Calculated properties

We ran rev-vdW-DF2 on CH3CCH on Al-terminated Al3Ti(110) (remark: this method missed its lab check on binding energies) and found that its ΔG_ads (harmonic approximation, 200 °C, 10 Pa) is -0.77 eV, its ΔG_ads (harmonic approximation, 300 °C, 10 Pa) is -0.50 eV and its ΔG_ads (harmonic approximation, 400 °C, 10 Pa) is -0.23 eV.

We ran rev-vdW-DF2 on SiCl3N(CH3)2 adsorbed on Si-terminated tetragonal MoSi2(112) (remark: this method missed its lab check on binding energies) and found that its ΔG_ads (harmonic approximation, 200 °C, 10 Pa) is 0.49 eV, its ΔG_ads (harmonic approximation, 300 °C, 10 Pa) is 0.78 eV and its ΔG_ads (harmonic approximation, 400 °C, 10 Pa) is 1.07 eV.

When atomic Cl on the mixed Al/Sc-terminated Al3Sc(111) surface is calculated with optB88-vdW//rev-vdW-DF2 (remark: the same calculation in rev-vdW-DF2 missed its lab check on binding energies), the ΔG_ads (harmonic approximation, 200 °C, 10 Pa) is -3.05 eV, the ΔG_ads (harmonic approximation, 300 °C, 10 Pa) is -2.85 eV and the ΔG_ads (harmonic approximation, 400 °C, 10 Pa) is -2.65 eV.

When Al(CH3CH(CH2)CH3)2(EtCp) adsorbed on Al/Ir-terminated IrAl(110) is calculated with rev-vdW-DF2 (remark: this method missed its lab check on binding energies), the ΔG_ads (harmonic approximation, 200 °C, 10 Pa) is -1.68 eV, the ΔG_ads (harmonic approximation, 300 °C, 10 Pa) is -1.32 eV and the ΔG_ads (harmonic approximation, 400 °C, 10 Pa) is -0.96 eV.